First-principles data

According to rSCAN, ordered Ta₀.₇₅Nb₀.₂₅Al (space group I4/mmm) (in the unit cell of Ta₃NbRu₄) has a N(E) within ~0.2 eV of E_F of 0.644 states/eV per atom.
At the r2SCAN level, intermetallic RuCo (space group Pm) shows a N(E) within ~0.2 eV of E_F of 1.191 states/eV per atom, a spin polarization near the Fermi level of -24.32 % and a largest single-site spin moment (m_max) of 1.989 μB.
At the revPBE level, hafnium tungsten molybdenum nitride (HfWMo₂N₄) (space group P2/m) (under 6 GPa pressure) shows a N(E) within ~0.2 eV of E_F of 0.448 states/eV per atom.
According to LDA, HfTaNb2N4 (space group P3m1) has a N(E) within ~0.2 eV of E_F of 0.179 states/eV per atom.
According to PBE, layered perovskite distrontium ruthenate (+1% strain applied along the [100] axis) has a N(E) within ~0.2 eV of E_F of 0.496 states/eV per atom, a spin polarization near the Fermi level of 10.26 %, a largest single-site spin moment (m_max) of 0.277 μB, a ΔE vs. the undeformed cell of 0.702 meV atom⁻¹ and a longitudinal stress in uniaxial tension (+) or compression (−) of 1.538 GPa.
According to LDA, rhombohedral antimony (-2.25% biaxial strain parallel to (10-10), zero out-of-plane strain) (remark: doubtful: the k-mesh, or the interpolation on it, may be too coarse) has a N(E) within ~0.2 eV of E_F of 0.102 states/eV per atom.
According to rev-vdW-DF2, NiHg4 (space group Im-3m) (at 6 GPa) (remark: doubtful) has a N(E) within ~0.2 eV of E_F of 0.259 states/eV per atom.
According to LDA, Li₂BiAsO₆ (space group P4/m) (remark: doubtful) has a N(E) within ~0.2 eV of E_F of 0.074 states/eV per atom.